With hybrid DFT (HSE06), we obtain for Pu2H2Br3Cl (P3m1) a computed band gap of 3.0 eV.
Calculations on intermetallic Ti6CrBi2 (P-62m, No. 189) with DFT (r2SCAN) yield a computed band gap of 0.0 eV.
Calculations on K2Zr(PO4)2 (P-3, No. 147) with hybrid DFT (HSE06) yield a computed band gap of 6.6 eV.
With hybrid DFT (HSE06), we obtain for K2USnTe4 (potassium uranium tin telluride) (P2/m, No. 10) a computed band gap of 1.2 eV.
With DFT (r2SCAN), we obtain for Na3Ag(NO3)4 (R32, No. 155) a computed band gap of 2.8 eV.
With DFT (r2SCAN), we obtain for Sc2Co3Ga5 (Ibam) a computed band gap of 0.0 eV.
Calculations on RbCe2Br6 (rubidium cerium bromide) (C2/c, No. 15) with r2SCAN+U yield a computed band gap of 0.2 eV.
With hybrid DFT (HSE06), we obtain for CuCo2O4 (copper cobalt oxide) (R3m, No. 160) a computed band gap of 2.0 eV. In the lab, CuCo2O4 (spinel, Fd-3m) shows an optical gap of 1.38 eV (powder, direct transition, 32 nm crystallites, diffuse reflectance).
With hybrid DFT (HSE06), we obtain for Na2CaPbO4 (sodium calcium lead oxide) (P2/m, No. 10) a computed band gap of 2.5 eV.
Calculations on C6H15ClN2S (P-1, No. 2) with r2SCAN+rVV10 yield a computed band gap of 3.5 eV.
Calculations on intermetallic ThCoBi (F-43m, No. 216) with hybrid DFT (HSE06) yield a computed band gap of 1.1 eV.
With hybrid DFT (HSE06), we obtain for GeVMoO6 (Pc, No. 7) a computed band gap of 1.1 eV.
With hybrid DFT (HSE06), we obtain for AgTiO3 (silver titanium oxide) (P-1, No. 2) a computed band gap of 1.2 eV.
Calculations on Sc2MnFeGe2 (Ibam) with DFT (r2SCAN) yield a computed band gap of 0.0 eV.
Calculations on MnSn2TeO8 (Cmmm) with hybrid DFT (HSE06) yield a computed band gap of 0.0 eV.
With r2SCAN+rVV10, we obtain for TlAc2AgS4 (thallium actinium silver sulfide) (Cmcm, No. 63) a computed band gap of 1.9 eV.